DFT results

According to rSCAN, the cobalt nickel silicide CoNi2Si2 in I4/mmm has a magnetic moment of 0.42 μB/atom. At the GGA-PBEsol level, Ga6 In1 P4 Sb3 in Cm (on the lattice of InGa6As4Sb3) shows a calculated band gap of 0.00 eV. According to LDA, As8 Ge5 Zr1 in I-4 has a calculated band gap of 0.00 eV. Experimentally, GaAs0.25Sb0.75 (alloy, F-43m) has a band gap of 0.68 eV (polycrystal, 300 K, optical). At the HSE level, Ga4AsSb3 in I-42m shows a calculated smallest direct gap of 0.778 eV.